At the r2SCAN+rVV10 level, a P6̄m2 tungsten carbide (101̄0)/P4̄3m copper tantalum telluride (110) stack (remark: this method failed a lab check: work of separation) shows an ideal work of separation (W_sep) of 1.01 J/m2.
According to r2SCAN+rVV10, P4/mmm MnIr(112) on C2/m Ni3Sn4(100) has an ideal work of separation (W_sep) of 3.83 J/m2, a shortest film–substrate distance of 2.69 angstrom and a Φ(MnIr) − Φ(Ni₃Sn₄) of -0.01 eV.